orthorhombic Ba2Ir2CoRhB4 in C222, #21; DFT (r2SCAN); mean distance from Co to its 4 nearest neighbours 2.023 Å